* monoclinic NdDy$_{3}$S$_{6}$ in P2$_{1}$/m, no. 11: r2SCAN nearest neighbours (Dy–S) 2.66 Å, nearest neighbours (Nd–S) 2.90 Å
* RbNb4Cl11 in Pmma: r2SCAN nearest neighbours (Nb–Cl) 2.41 Å, nearest neighbours (Rb–Cl) 3.53 Å
* tetragonal TiNi$_{2}$ZnAl$_{4}$ in I4/mmm, no. 139: r2SCAN nearest neighbours (Ni–Al) 2.40 Å, nearest neighbours (Ti–Zn) 2.77 Å
* orthorhombic Co$_{3}$O$_{5}$F in Pmn2$_{1}$, no. 31: r²SCAN+U nearest neighbours (Co–O) 1.83 Å, nearest neighbours (Co–F) 1.93 Å
* rhombohedral TlInAl$_{2}$Cl$_{8}$ in R$\bar{3}$, no. 148: r²SCAN+rVV10 nearest neighbours (Al–Cl) 2.14 Å, nearest neighbours (In–Cl) 3.24 Å, nearest neighbours (Tl–Cl) 3.34 Å
* Y2Ni4SnGe3 in P-4m2: r2SCAN nearest neighbours (Ni–Ge) 2.32 Å, nearest neighbours (Ni–Sn) 2.48 Å, nearest neighbours (Y–Ge) 3.10 Å
* CsRb2IrCl6 in Pmmn, #59: r²SCAN+rVV10 nearest neighbours (Ir–Cl) 2.35 Å, nearest neighbours (Rb–Cl) 3.21 Å, nearest neighbours (Cs–Cl) 3.29 Å
* tetragonal Sc$_{2}$RhSn in P4/mmm, no. 123: r2SCAN nearest neighbours (Sc–Rh) 2.79 Å, nearest neighbours (Sc–Sn) 3.16 Å
* Y2Co2O7 in R-3: r²SCAN+U nearest neighbours (Co–O) 1.88 Å, nearest neighbours (Y–O) 2.13 Å
* Sr2GdRuO6 in I4/m: r2SCAN nearest neighbours (Ru–O) 1.95 Å, nearest neighbours (Gd–O) 2.23 Å, nearest neighbours (Sr–O) 2.61 Å
* tetragonal Ti$_{2}$Al$_{3}$ in P4/m, no. 83: r2SCAN nearest neighbours (Ti–Al) 2.69 Å, nearest neighbours (Al–Al) 2.71 Å
* tetragonal Ni$_{14}$AlAs in P4/mmm, no. 123: r2SCAN nearest neighbours (Ni–Ni) 2.46 Å, nearest neighbours (Ni–Al) 2.49 Å, nearest neighbours (Ni–As) 2.49 Å
* monoclinic Sr$_{2}$Cu$_{2}$ThSe$_{5}$ in C2/m, no. 12: r²SCAN+rVV10 nearest neighbours (Cu–Se) 2.43 Å, nearest neighbours (Th–Se) 2.90 Å, nearest neighbours (Sr–Se) 3.06 Å
* monoclinic ordered La$_{2}$BiSb$_{0.5}$P$_{0.5}$ in P2/m, no. 10: r²SCAN+rVV10 nearest neighbours (La–P) 3.12 Å, nearest neighbours (La–Sb) 3.21 Å, nearest neighbours (La–Bi) 3.25 Å
* monoclinic RbCdVCl$_{6}$ in C2, no. 5: r²SCAN+U+rVV10 nearest neighbours (V–Cl) 2.39 Å, nearest neighbours (Cd–Cl) 2.61 Å, nearest neighbours (Rb–Cl) 3.23 Å
* Y2BrCl2 in C2/m: r²SCAN+rVV10 nearest neighbours (Y–Cl) 2.70 Å, nearest neighbours (Y–Br) 2.94 Å
* Y2MgPtO6 in P21/c: r2SCAN nearest neighbours (Pt–O) 2.02 Å, nearest neighbours (Mg–O) 2.04 Å, nearest neighbours (Y–O) 2.24 Å
* monoclinic SnP$_{7}$ in P2$_{1}$/c, no. 14: r2SCAN nearest neighbours (P–P) 2.20 Å, nearest neighbours (Sn–P) 2.73 Å
* tetragonal YFeGa$_{5}$ in P4/mmm, no. 123: r2SCAN nearest neighbours (Fe–Ga) 2.48 Å, nearest neighbours (Y–Ga) 2.99 Å
* orthorhombic La$_{3}$Mg$_{2}$Au$_{3}$Sn in Amm2, no. 38: r2SCAN nearest neighbours (Mg–Au) 2.79 Å, nearest neighbours (Au–Sn) 3.02 Å, nearest neighbours (La–Au) 3.12 Å
* Nb2Co2GaSb in I-42d: r2SCAN nearest neighbours (Nb–Co) 2.46 Å, nearest neighbours (Co–Ga) 2.51 Å, nearest neighbours (Co–Sb) 2.52 Å
* Sc2ZrRu3Ge3 in Amm2: r2SCAN nearest neighbours (Ru–Ge) 2.47 Å, nearest neighbours (Sc–Ge) 2.74 Å, nearest neighbours (Zr–Ge) 2.77 Å
* ScAg6Si2 in P4/mmm: r2SCAN nearest neighbours (Si–Si) 2.23 Å, nearest neighbours (Ag–Si) 2.55 Å, nearest neighbours (Ag–Ag) 2.85 Å, nearest neighbours (Sc–Si) 3.06 Å
* orthorhombic RbPu$_{2}$S$_{6}$ in Immm, no. 71: r²SCAN+rVV10 nearest neighbours (S–S) 2.08 Å, nearest neighbours (Pu–S) 2.77 Å, nearest neighbours (Rb–S) 3.39 Å
* HfPdZn4 in P6/mmm: r2SCAN nearest neighbours (Zn–Zn) 2.47 Å, nearest neighbours (Pd–Zn) 2.82 Å, nearest neighbours (Hf–Pd) 2.87 Å
* monoclinic Tl$_{3}$DyBi$_{2}$S$_{6}$ in C2/m, no. 12: r²SCAN+rVV10 nearest neighbours (Dy–S) 2.75 Å, nearest neighbours (Bi–S) 2.83 Å, nearest neighbours (Tl–S) 3.17 Å
* rhombohedral BaAg$_{2}$PbCl$_{6}$ in R3, no. 146: r²SCAN+rVV10 nearest neighbours (Ag–Cl) 2.64 Å, nearest neighbours (Pb–Cl) 2.87 Å, nearest neighbours (Ba–Cl) 3.04 Å
* orthorhombic Ti$_{6}$Rh$_{5}$Pt in Immm, no. 71: r2SCAN nearest neighbours (Ti–Rh) 2.67 Å, nearest neighbours (Ti–Pt) 2.73 Å
* monoclinic BiIn$_{3}$Br$_{6}$ in P2$_{1}$/c, no. 14: r²SCAN+rVV10 nearest neighbours (Bi–Br) 2.87 Å, nearest neighbours (In–Br) 3.14 Å
* MnPd3Ga2 in P4/mmm: r2SCAN nearest neighbours (Pd–Ga) 2.61 Å, nearest neighbours (Mn–Pd) 2.75 Å
* rhombohedral Ni$_{4}$Ga$_{3}$ in R$\bar{3}$, no. 148: r2SCAN nearest neighbours (Ni–Ga) 2.43 Å, nearest neighbours (Ni–Ni) 2.48 Å
* trigonal NiRhIrO$_{6}$ in P$\bar{3}$1c, no. 163: r²SCAN+U nearest neighbours (Ir–O) 1.94 Å, nearest neighbours (Rh–O) 1.97 Å, nearest neighbours (Ni–O) 2.07 Å